Computed values

β-silicon nitride, Ir interstitial, charge 0, spin 1/2, about C1 symmetry, nucleus: N with 3 Si at 1.73 to 1.74 Å, 3.18 Å from the atom with the most spin | PBEsol on HSE06 geometries | isotropic part of the nitrogen-14 hyperfine tensor 1.85 MHz | ¹⁴N dipolar HFCC A_dip (A∥ = A_iso + 2A_dip) 0.67 MHz | ¹⁴N nuclear quadrupole coupling constant -2.16 MHz | integrated spin magnetization in the atom's Voronoi volume 0.015 electrons
monoclinic HfO2 (P21/c), Ba on Hf's site next to Nb on Hf's site, in its lowest form at each charge | DD-r2SCAN (remark: the pair may not be bound; the supercell may bias an open shell's anisotropy; not checked against measurements) | lowest of the three principal elastic dipole components, charge -3, Fermi level pinned to the VBM (positive = lattice dilation) 19.2 eV | intermediate principal value of the elastic dipole tensor (positive = expansive) for charge state -3, Fermi level at the VBM 28.6 eV | largest principal elastic dipole component, q = -3, Fermi level referenced to and set at the VBM (positive sign for lattice dilation) 42.3 eV
gas-phase ligand exchange between TiI4 and GeH4 to form TiHI3 and GeH3I | transition-state theory with Eckart tunneling on ωB97M-V//ωB97X-D3(BJ) (remark: not checked against measurements) | log10 of the bimolecular rate constant in cm³/(molecule·s) at 100 °C (high-pressure limit) -30.5 | log10 of the bimolecular rate constant in cm³/(molecule·s) at 200 °C (high-pressure limit) -26.7 | log10 of the bimolecular rate constant in cm³/(molecule·s) at 300 °C (high-pressure limit) -24.2 | log10 of the bimolecular rate constant in cm³/(molecule·s) at 400 °C (high-pressure limit) -22.4
reaction Ni(CH2CHCH2)(Cp)* → Ni(Cp)* + CH2CHCH2* on Al/Ni-terminated NiAl(110) precovered with 12.8 Al per nm², 0.94 nm² cell | rev-vdW-DF2 (remark: this method missed its lab check on clean surfaces' barriers; the surface itself rearranges; the barrier may be far too high, as the path may not begin at the reactant's lowest pose) | activation barrier relative to the adsorbed reactant 1.57 eV
clean (001)-oriented C54 TiSi2 surface, W atom (bonded to 5 Cl, and to 2 Si and 2 Ti of the surface) of intact adsorbed WCl5, coverage 0.64 per nm² | r2SCAN+rVV10 (remark: the thin slab distorts; the surface is metastable, as it has a lower form; at best metastable, as a reacted form is lower) | shortest W–Cl bond length 2.38 angstrom | length of the longest tungsten–chlorine bond 2.62 angstrom | d(W–Si_surf) 2.49 angstrom | shortest W–Ti bond length to the surface 3.09 angstrom | max. W-Ti bond length (adsorbate-substrate) 3.10 angstrom | height above the topmost non-hydrogen atom of the adsorbate-free surface 2.0 angstrom
trinickel silicide (Pm-3m), Pd incorporated on the Si sublattice | optB86b-vdW on r2SCAN geometries (remark: not checked against measurements) | heat of solution of palladium (references: bulk Pd and bulk Si) 2.85 eV
hydroxylated m-ZrO2(001) at a bridging OH coverage of 7.5 nm⁻², Al atom (in C4H10AlO; bonded to O and C, and to 3 O of the surface) of the adsorbed product of the step O-H* + AlMe2(OiPr) → O-AlMe(OiPr)* + CH4, coverage 0.93 per nm² | PBEsol ΔSCF on r2SCAN+rVV10 geometries (remark: not checked against measurements; the product may have lower forms) | shift in aluminum 2p3/2 binding energy from that of aluminum bonded to O and 2 C in dimethylaluminium isopropoxide vapour -1.20 eV
quartz (silica) (P3221), complex of Mg incorporated on the Si sublattice and Ga incorporated on the Si sublattice, charge 0, spin 1/2, about C1 symmetry, nucleus: Si with 4 O at 1.60 to 1.62 Å, 3.58 Å from the atom with the most spin | DD-PBE0 on HSE06 geometries | integrated spin magnetization in the atom's Voronoi volume 0.000 electrons
hafnium carbide (Fm-3m), In diffusing by the vacancy mechanism, on Hf's site, paired with a vacancy of Hf | DFT (r2SCAN) (remark: not checked against measurements; a lower resting form isn't counted) | impurity–vacancy binding energy (positive if attractive) 1.79 eV
isolated In adatom on clean anatase TiO2(101) | transition-state theory on rev-vdW-DF2 with r2SCAN+rVV10's prefactor (remark: the same calculation in r2SCAN+rVV10 missed its lab check on barriers) | per-path rate constant for hopping in the lowest-barrier direction at 25 °C 2.2e+06 s⁻¹ | per-path rate constant for hopping in the lowest-barrier direction at 100 °C 3.3e+07 s⁻¹ | per-path rate constant for hopping in the lowest-barrier direction at 250 °C 7.6e+08 s⁻¹ | per-path rate constant for hopping in the lowest-barrier direction at 400 °C 4.3e+09 s⁻¹
gas-phase reaction HfCl(OMe)3 → Hf(OMe)3 + Cl | a collision-limit estimate on r2SCAN-D4//PBE0-D3(BJ) (remark: not checked against measurements) | upper bound on log10(k∞/s⁻¹) at 200 °C -39.1 | upper bound on log10(k∞/s⁻¹) at 300 °C -29.2 | upper bound on log10(k∞/s⁻¹) at 400 °C -22.1
adsorbate-free Pt(111) surface, ordered monolayer of the carboxylic acid C9H18O2 (R-COOH → RCOO* + ½ H2, R = octyl), 3.75 molecules per nm², 1 per cell | rev-vdW-DF2 (remark: not checked against measurements) | SAM formation energy per molecule vs the unfunctionalized surface and gas-phase precursor (negative if exothermic) -0.81 eV | reaction energy per unit area relative to the uncoated surface and gas-phase molecules (negative = favorable) -3.0 eV/nm² | Φ_bare 5.99 eV
amorphous In-Zn oxide (In:Zn = 1:2), Zn atom (neighbours O at 1.95, 2.03, 2.03 and 2.09 Å; nearest metal Zn at 2.86 Å; 3.27 Å from the defect) at an O vacancy (charge +2; the missing O was bonded to 1 In and 3 Zn; nearest metals Zn at 1.6 Å, Zn at 2.2 Å, Zn at 2.2 Å, In at 3.2 Å and In at 3.3 Å) | HSE06 on r2SCAN geometries (remark: such values missed their lab check; a learned potential made the glass; includes a lasting rearrangement of the glass) | nuclear quadrupole coupling constant C_Q of ⁶⁷Zn -12.1 MHz | EFG asymmetry parameter η 0.78
Si(110) with a monolayer of hydrogen (one H bound to each top Si), reaction Si-H* + InMe3 → Si-InMe2* + CH4 (ligand exchange on a hydrogen-ended surface), 1.25 nm² cell | transition-state theory on r2SCAN+rVV10 (remark: not checked against measurements) | base-10 log of the elementary-step rate constant, in s⁻¹, from the adsorbed initial state at 300 °C 2.0 | base-10 log of the elementary-step rate constant, in s⁻¹, from the adsorbed initial state at 400 °C 3.5
Ge vacancy near the SiO2 interface with fully relaxed (001)-oriented Si0.25Ge0.75, 9.0 Å into the Si0.25Ge0.75 from interface 2, at a site bonded to 3 Ge + 1 Si | DFT (r2SCAN) (remark: one site in one model; a nearby site is lower; a lower state of another sort isn't counted; not converged with the cell's size; the same calculation in HSE06 missed its lab check) | effective U for charge state +1 0.34 eV | effective U for charge state 0 0.30 eV | effective U for charge state -1 0.18 eV | effective U for charge state -2 0.47 eV
polar orthorhombic (Pca21) HfO2 with Ba on 3.12% of the cation sites and Nb on 6.25% of the cation sites, stress-free, one quasi-random Hf29Nb2BaO64 cell, uniform polarization reversal with the polar and spacer layers swapping roles | r2SCAN+rVV10 | mean anion displacement relative to the cations 0.578 angstrom | effective charge of an anion over its travel -1.95 e
ordered Hf0.5Zr0.5O2 (Pc), complex of Ga incorporated on the Hf sublattice and Al incorporated on the Zr sublattice, polar orthorhombic phase, Hf and Zr in alternate (001) planes, charge -2, atom: Al with 6 O at 1.87 to 2.09 Å, part of the defect | HSE06 ΔSCF on r2SCAN geometries (remark: such values missed their lab check, which had only other elements) | Al 2p core-level binding energy shift relative to substitutional Al on the Hf site in charge state -1 -0.24 eV
orthorhombic Pmc2₁ MgZnO2 with Al at 1.3×10²¹ cm⁻³ on 6.25% of Zn sites, ordered alloy, periodic array of neutral dopants, at the undoped r2SCAN lattice, no spin-orbit coupling | TASK on r2SCAN geometries (remark: the same calculation in HSE06 missed its lab check) | optical (conductivity) effective mass of electrons in the a direction (undoped host, RBA, same carrier density) 0.502 m_e | rigid-band optical effective mass of the undoped host along the b axis at the same electron density 0.531 m_e | c-axis optical effective mass of the undoped host at the same electron density in the rigid-band approximation 0.513 m_e
amorphous InGaZnO4 (cooled at 3 K/ps), O atom (bonded to 1 In, 1 Ga and 1 Zn; 2.93 Å from the defect) at an O vacancy holding one H (charge -1; as H on metal; the missing O was bonded to 2 In and 1 Zn; nearest metals In at 1.8 Å, In at 1.9 Å, Zn at 2.2 Å, Ga at 3.3 Å and Zn at 3.5 Å) | DFT (r2SCAN) (remark: not checked against measurements; a learned potential made the glass; it may ionize in a larger cell; metals trap two of the electrons, and in HSE06 such forms are almost never as stable as charge +1; without the cell's charged background, about 0.2 eV higher per unit of positive charge; with the core hole its sign may differ) | initial-state contribution to the O 1s binding energy shift from the average over O atoms in the defect-free film 0.08 eV | O 1s binding energy shift in the initial-state approximation, relative to the same atom without the defect 0.08 eV
the aqueous reaction H3PO4 + Ge(OH)(OGeH3)3 → P(O)(OH)2(OGe(OH)(OGeH3)2) + GeH3(OH), undissociated molecules at 1 mol/L in pure water, no explicit solvent | r2SCAN-D4/SMD//B3LYP-D4 (remark: checked against only a few measurements) | reaction free energy at 25 °C -4.9 kJ mol⁻¹
SiH3N(CH3)2* on Si-terminated NbSi2(10-12) precovered by CH3O* at 3.9 nm⁻², 1.53 nm² cell | rev-vdW-DF2 (remark: an adsorbed state may be short-lived) | adsorbate net charge from Bader charge analysis -0.70 e | work function shift upon adsorption 0.23 eV | ω_max of the adsorbate (harmonic) 3042 cm^-1
amorphous In-Zn mixed oxide with a molar In-to-Zn ratio of 1:3, O atom (bonded to 1 In and 3 Zn; 3.63 Å from the defect) at an O vacancy (charge +2; the missing O was bonded to 1 In and 3 Zn; nearest metals Zn at 2.1 Å, Zn at 2.1 Å, In at 2.5 Å, Zn at 2.8 Å and In at 3.3 Å) | LAK on r2SCAN geometries (remark: such values missed their lab check; a learned potential made the glass) | electric quadrupole coupling constant C_Q of the O-17 nucleus -2.50 MHz
reaction Rh(EtCp)(chd)* → Rh(cyclo[C(CHCH3)CHCHCHCH])(chd)* + H* on Rh(211) precovered with 7.9 O per nm², 1.78 nm² cell, chd: 1,3-cyclohexadiene | RPBE//rev-vdW-DF2 (remark: the layer rearranges into a higher form than its reference, and a lower one may exist; it binds differently on the clean surface) | E_TS(covered) − E_TS(clean), both relative to the gas phase 2.17 eV
ordered Mg0.5Zn0.5Se (P-4m2), Ga incorporated on the Mg sublattice, an ordered alloy | r2SCAN+rVV10 (remark: this charge state isn't settled) | minimum Ga–Se interatomic distance in charge state 0 2.60 angstrom | displacement of Ga from the lattice site in charge state 0 0.01 angstrom